## Mo3Al in Pm-3n, cubic, vacancy-mediated Mn diffusion, on Mo's site, paired with a vacancy of Mo
RPBE on r2SCAN geometries results
remark: not checked against measurements
solute-vacancy binding energy (positive if they attract): 0.15 eV

## trimolybdenum silicide (Mo3Si) in Pm-3n, cubic, vacancy-mediated In diffusion, on Mo's site, paired with a vacancy of Mo
r2SCAN results
remark: not checked against measurements
solute-vacancy binding energy (positive if they attract): 1.63 eV

## ruthenium monosilicide (RuSi) in Pm-3m, cubic, vacancy-mediated Cr diffusion, on Si's site, paired with a vacancy of Si
RPBE on r2SCAN geometries results
remark: not checked against measurements
solute-vacancy binding energy (positive if they attract): 0.06 eV

## W2C in P-31m, Hf migration by the vacancy mechanism, on W's site, paired with a vacancy of W
r2SCAN results
remark: not checked against measurements
solute-vacancy binding energy (positive if they attract): 0.10 eV

## niobium nitride (NbN) in P-6m2, hexagonal, vacancy-mediated Mn diffusion, on N's site, paired with a vacancy of N
RPBE on r2SCAN geometries results
remark: not checked against measurements
solute-vacancy binding energy (positive if they attract): 0.58 eV

## tantalum nitride (TaN) in P-6m2, hexagonal, vacancy-mediated Au diffusion, on N's site, paired with a vacancy of N
optB86b-vdW on r2SCAN geometries results
remark: not checked against measurements; may not be converged with the cell's size; the host rearranges differently round the pair and the lone vacancy
solute-vacancy binding energy (positive if they attract): 1.14 eV

## dititanium nitride (Ti2N) in P42/mnm, tetragonal, vacancy-mediated Ca diffusion, on Ti's site, paired with a vacancy of Ti
PBEsol on r2SCAN geometries results
remark: not checked against measurements
solute-vacancy binding energy (positive if they attract): 0.35 eV

## platinum dialuminide (PtAl2) in Fm-3m, cubic, vacancy-mediated Cd diffusion, on Al's site, paired with a vacancy of Al
PBEsol on r2SCAN geometries results
remark: not checked against measurements
solute-vacancy binding energy (positive if they attract): 0.12 eV

## titanium silicon carbide (Ti3SiC2) in P63/mmc, hexagonal, vacancy-mediated Bi diffusion, on Si's site, paired with a vacancy of Si
PBEsol on r2SCAN geometries results
remark: not checked against measurements
solute-vacancy binding energy (positive if they attract): 0.13 eV

## V2AlC in P63/mmc, Sb migration by the vacancy mechanism, on Al's site, paired with a vacancy of Al
PBEsol on r2SCAN geometries results
remark: not checked against measurements
solute-vacancy binding energy (positive if they attract): 0.52 eV

## ScAl in Pm-3m, Bi migration by the vacancy mechanism, on Al's site, paired with a vacancy of Al
optB86b-vdW on r2SCAN geometries results
remark: not checked against measurements
solute-vacancy binding energy (positive if they attract): 0.33 eV

## niobium monocarbide (NbC) in Fm-3m, cubic, vacancy-mediated Zn diffusion, on Nb's site, paired with a vacancy of Nb
optB86b-vdW on r2SCAN geometries results
remark: not checked against measurements
solute-vacancy binding energy (positive if they attract): -0.07 eV

## tungsten carbide (WC) in P-6m2, hexagonal, vacancy-mediated Zn diffusion, on W's site, paired with a vacancy of W
RPBE on r2SCAN geometries results
remark: not checked against measurements
solute-vacancy binding energy (positive if they attract): 0.58 eV

## titanium disilicide (TiSi2) in Cmcm, orthorhombic, vacancy-mediated Sb diffusion, on Si's site, paired with a vacancy of Si, axes a < c < b
optB86b-vdW on r2SCAN geometries results
remark: not checked against measurements
solute-vacancy binding energy (positive if they attract): 0.77 eV

## RuTi in Pm-3m, cubic, vacancy-mediated Y diffusion, on Ti's site, paired with a vacancy of Ti
RPBE on r2SCAN geometries results
remark: not checked against measurements
solute-vacancy binding energy (positive if they attract): 0.19 eV

## molybdenum monocarbide (MoC) in P-6m2, hexagonal, vacancy-mediated Au diffusion, on C's site, paired with a vacancy of C
RPBE on r2SCAN geometries results
remark: not checked against measurements; the host rearranges differently round the pair and the lone vacancy
solute-vacancy binding energy (positive if they attract): 0.80 eV

## RhAl in Pm-3m, Na migration by the vacancy mechanism, on Rh's site, paired with a vacancy of Rh
RPBE on r2SCAN geometries results
remark: not checked against measurements
solute-vacancy binding energy (positive if they attract): 0.13 eV

## RhSi in Pnma, Ru migration by the vacancy mechanism, on Rh's site, paired with a vacancy of Rh, axes b < a < c
optB86b-vdW on r2SCAN geometries results
remark: not checked against measurements
solute-vacancy binding energy (positive if they attract): 0.08 eV

## ruthenium aluminide (RuAl) in Pm-3m, cubic, vacancy-mediated Ge diffusion, starting from Ge on Ru's site and a vacancy of Ru, whose lowest pair has Ge moved to Al's site
r2SCAN results
remark: not checked against measurements; the host rearranges differently round the pair and the lone vacancy
solute-vacancy binding energy (positive if they attract): 0.65 eV